Simulation summary

PBEsol run on double perovskite MgLa2TiO6, -1.6% strain applied along the [100] axis (remark: doubtful) finished: hole mass (harmonic mean over directions) = 1.422 m_e